Task: estimate the r2SCAN+rVV10 result for TaSeS (P-3m1).
Answer: net moment 0.25 μB per atom

Q: What does DFT (r2SCAN) give for Sr6Cr2RuO12 (C2/m)?
A: The net moment is 0.10 μB per atom.